Calculated properties

According to HSE06 on r2SCAN geometries, an H atom (neighbours Ga at 1.58 Å (which has 3 O), Ga at 1.79 Å (3 O); nearest O at 2.39 and 2.62 Å; H at 2.17 Å) at an O vacancy holding two H (charge 0; as two H on metals; the missing O was bonded to 2 In and 2 Ga; nearest metals Ga at 1.6 Å, Ga at 1.9 Å, In at 2.9 Å, In at 3.4 Å and In at 3.5 Å) in amorphous In-Ga-Zn oxide (In:Ga:Zn = 3:2:1) (remark: such values missed their lab check, which had only other elements; a learned potential made the glass; includes a lasting rearrangement of the glass) has a quadrupole coupling C_Q of ²H of 0.109 MHz and a field-gradient asymmetry η of 0.11.
According to HSE06 on r2SCAN geometries, an H atom (neighbours Ga at 1.74 Å (which has 4 O), Ga at 1.74 Å (4 O); nearest O at 2.39 and 2.39 Å) at an O vacancy holding two H (charge 0; as two H on metals; the missing O was bonded to 3 Ga; nearest metals Ga at 1.7 Å, Ga at 1.9 Å, Ga at 2.1 Å, Zn at 2.9 Å and Ga at 3.0 Å) in amorphous gallium-zinc oxide (5:1 Ga:Zn) (remark: such values missed their lab check, which had only other elements; a learned potential made the glass) has a quadrupole coupling C_Q of ²H of 0.078 MHz and a field-gradient asymmetry η of 0.07.